We ran PET-OMAD-S (machine-learned potential) on a neutral Zr-on-Sc antisite defect (ZrSc) (6-fold site) in rhombohedral Sc2Zr3Zn2 [R3m, #160] (pure-element reservoirs, 28-atom supercell) and found that its formation energy is 0.33 eV. When the (101) tetragonal ScHf4Rh5 surface [P4/mmm, #123] (9.5-Å-thick slab) is calculated with HSE, the work function is 3.61 eV. We ran v2-sregTM on the (11-20) surface of Ti2V2CN3 [R-3m] (7.4 Å film) and found that its density of states within about 0.2 eV of the Fermi level is 0.584 states/eV per atom. When a neutral missing Te atom (VTe) (site 2 of 2) in rhombohedral Pb8S3SeTe4 [R-3m, #166] (32-site supercell) is calculated with r²SCAN, the mean outward shift of the defect site's first shell of neighbours is -0.120 Å and the largest shift of a host atom is 0.135 Å. When Sc2Zn3Si [Fmmm] is calculated with DFT-LDA, the formation energy is -0.53 eV/atom. We ran HSE06+D3 on ScPoBr [Pmmn] and found that its lattice constant a is 3.981 Å, its lattice constant b is 5.968 Å, its lattice constant c is 8.004 Å, its density is 5.830 g/cm³, its mean distance to the nearest neighbour is 2.773 Å and its mean spacing of the layers is 8.004 Å. When monoclinic La3ScI4Br4 [Cm, #8] is calculated with r²SCAN+D3(BJ)-ATM, the formation energy is -1.92 eV/atom. When the (11-20) hexagonal YCuSi surface [P63/mmc, #194] (10.2-Å-thick slab) is calculated with r²SCAN, the mean distance to the nearest neighbour is 2.528 Å, the distance between the film's outermost nuclei is 8.260 Å and the shortest distance between two atoms is 2.323 Å. We ran HSE06+D3(BJ) on monoclinic Al2Se2S3 [C2/m, #12] and found that its theoretical band gap is 1.87 eV. When a neutral Al-on-Cu antisite defect (AlCu) (next to 4 Al, 1 Cu and 3 Ni) in rhombohedral Ni3Cu3Al2 [R3m, #160] (pure-element reservoirs, 32-atom supercell) is calculated with r²SCAN+rVV10, the formation energy is -0.29 eV. We ran vdW-DF3-opt1 on Zr2Ta2WC5 [C2/m] and found that its density of states within about 0.4 eV of the Fermi level is 0.286 states/eV per atom. When orthorhombic SrCu2O2 [Fddd, #70] is calculated with RS-DDH, the theoretical widest gap near the Fermi level is 3.302 eV and the theoretical gap between filled and empty levels is 3.302 eV. In the lab, SrCu2O2 (phase not stated) shows a band gap of 3.3 eV (approximate, p-type). We ran r²SCAN+D3(BJ) on Pd3Nb6S16Br2 [P1] (middle pair) and found that its shortest distance between the two Br atoms is 4.529 Å. We ran r²SCAN+SOC on a substitutional Y impurity at the Hf site (YHf) (13-fold site) in tetragonal Hf4RhAu [P4/mmm, #123] (sublattice concentration 1/16) (remark: doubtful: it includes the strain energy of another functional's geometry) and found that its substitution energy is 0.89 eV. When N substituting for O in RbAgO2 [C2/c] (1 in 16) is calculated with r²SCAN, the substitution energy is 3.65 eV. When a neutral Na interstitial (Na_i) in orthorhombic Na2Ga2GeS6 [Fdd2, #43] (44-site supercell) is calculated with r²SCAN, the net spin moment of the cell is 1 μB and the largest spin moment on one atom is 0.197 μB.